Simulation summary

With LAK, we obtain for Ca2Ag3Ga3 (Pm) (remark: doubtful: it includes the strain energy of another functional's geometry) a formation energy of -0.22 eV/atom.
Calculations on tetragonal Sr2RuNbO6 (#123) with PBE (remark: doubtful: it includes the strain energy of another functional's geometry) yield a formation energy of -2.38 eV/atom.
With MACE-MPA-0 (machine-learned potential), we obtain for tetragonal ordered Hf0.25Zr0.5Ti0.25S2 (#121) a formation energy of -1.23 eV/atom.
Calculations on Mg6As2BiSb (Ama2) with r2SCAN (remark: doubtful: it includes the strain energy of another functional's geometry) yield a formation energy of -0.54 eV/atom.
With SevenNet-0 (machine-learned potential), we obtain for tetragonal ordered Sr0.5Ca0.5TiO3 (#121) a formation energy of -3.17 eV/atom.
With PET-OMat-S (machine-learned potential), we obtain for hexagonal TiNbVN3 (#187) (P-6m2 order with 0% unlike pairs) a formation energy of -1.25 eV/atom.
With PBEsol, we obtain for hexagonal GeZn2O3 (#186) a formation energy of -1.18 eV/atom.
Calculations on trigonal VWSSe3 (#156) with PBE+D3(BJ) yield a formation energy of -0.71 eV/atom.
With rev-vdW-DF2, we obtain for monoclinic V3MoSe6Te2 (#6) a formation energy of -0.59 eV/atom.
With optB88-vdW, we obtain for orthorhombic ordered Ge0.5SiSn0.5C (#44) (remark: doubtful: it includes the strain energy of another functional's geometry) a formation energy of 0.37 eV/atom.
Calculations on trigonal BeBr2 (beryllium dibromide) (#152) with SevenNet-l3i5 (machine-learned potential) yield a formation energy of -1.07 eV/atom. When BeBr2 (Ibam) is measured, the formation enthalpy is -88.4 kcal/mol (298 K).
With PBE, we obtain for Mn2Fe2Hg9 (I-43m) a formation energy of 0.26 eV/atom.
Calculations on GeF2 (P212121) with r2SCAN+rVV10 yield a formation energy of -2.22 eV/atom. Experimentally, GeF2 (P212121) has a formation enthalpy of -157.35 kcal/mol (298 K).
With LDA, we obtain for TiNiSb (F-43m) a formation energy of -0.58 eV/atom.
With PET-OMat-S (machine-learned potential), we obtain for Fe3NiN (Pm-3m) a formation energy of -0.07 eV/atom.
With PBE, we obtain for trigonal ordered HgS0.25Se0.5Te0.25 (#156) (remark: doubtful: it includes the strain energy of another functional's geometry) a formation energy of -0.18 eV/atom.
With PBE, we obtain for hexagonal Si3As4 (#176) a formation energy of 0.20 eV/atom.
With PBEsol, we obtain for orthorhombic Fe3Ni5Pt8 (#38) a formation energy of -0.14 eV/atom.
With PBEsol, we obtain for trigonal Zr2MoCN2 (#156) a formation energy of -1.21 eV/atom.
Calculations on orthorhombic SnPdS2 (#74) with PBEsol yield a formation energy of -0.43 eV/atom.
Calculations on HfMoO5 (C2/m) (Cm order with 86% unlike pairs) with r2SCAN yield a formation energy of -2.74 eV/atom.
With PBEsol, we obtain for monoclinic ordered Ga0.5Al1.5O3 (#6) a formation energy of -2.69 eV/atom.
With PET-OMat-S (machine-learned potential), we obtain for Cu2Sb (P4/nmm) a formation energy of 0.01 eV/atom. As measured, Cu2Sb (P4/nmm) has a formation enthalpy of -2.75 kcal/mol.
With PBE, we obtain for Cr4Ir7Sn6 (Im-3m) a formation energy of 0.07 eV/atom.